DFT results

[PET-OMat-S (machine-learned potential)] monoclinic ordered IrSnSe₀.₅S₀.₅ (Pc, monoclinic), superlattice, 2/2 stacking: volume = 20.0 Å³/atom